DFT results

an interstitial O2 molecule in amorphous InGaZnO4 of low density (4.75 g/cm³), at a site beside a void where it rests at charge 0 as a triplet O2 molecule, with O bonded to no metal, and O bonded to no metal by DFT-HSE06 (remark: a learned potential made the glass; not checked against measurements, and a related check on crystals missed; one site in one model; includes a lasting rearrangement of the glass) -> correlation energy U 0.33 eV
gaseous PtS2, name: platinum disulfide by CCSD(T)//ωB97X-D3(BJ) (remark: not checked against measurements; a ground state's spin is unsure) -> AIE (cation rearranges) 9.68 eV
hydrogen-terminated 4H-SiC (000-1) with bilayer-height steps, reaction Cl(g) + H* → HCl(g) (abstraction by a radical) at a surface Si atom at a step's edge, slab model with a 2.62 nm² lateral cell by r2SCAN+rVV10 (remark: a carrier lies partly on the slab's underside; the surface has already gained unpaired spins) -> zero-point energy correction to the adsorption energy before reaction -0.08 eV
Si, interstitial F atom paired with an interstitial O atom (F_i–O_i), lowest-energy structure taken separately for each charge by DD-r2SCAN -> minimum principal component of the elastic dipole tensor, charge state +1, Fermi level at the valence band maximum (positive for expansion) 6.2 eV, intermediate principal value of the elastic dipole tensor (positive = expansive) for charge state +1, Fermi level at the VBM 13.4 eV, elastic dipole tensor, max. principal value (q = +1, E_F at VBM, > 0 for expansion) 19.6 eV
perovskite BiAlO3, stress-free, space group R3c by DFT-PBEsol (remark: not checked against measurements) -> lowest zone-centre optical mode frequency (20-atom cell, LO–TO splitting neglected) 57 cm^-1, Gamma-point frequency of the top optical branch (20-atom cell, nonanalytic term omitted) 719 cm^-1
Sc2RuIn in P4/mmm by DFT-PBEsol (remark: not checked against measurements) -> squared Drude plasma frequency (ħω_p)² along a 14.1 eV², cc component of the squared intraband plasma frequency, (ħω_p,cc)² 27.2 eV²
gas-phase reaction [Sc(NHMe)3]2 → 2 Sc(NHMe)3 by a collision-limit estimate on ωB97M(2)//PBE0-D3(BJ) (remark: not checked against measurements) -> upper-limit estimate of log10(k_∞ / s⁻¹) at T = 200 °C -8.7, upper-limit estimate of log10(k_∞ / s⁻¹) at T = 300 °C -3.7, upper-limit estimate of log10(k_∞ / s⁻¹) at T = 400 °C -0.2
interstitial C at the asymmetric 70° grain boundary (10 -6 -4 1)/(8 -6 -2 -9) in hcp Ru, site ranked 89 of 94 from the most stable by a learned potential, 0.99 solute atoms per nm² by RPBE (remark: not checked against measurements) -> segregation energy relative to the most stable bulk Ru site (negative = bound) 0.48 eV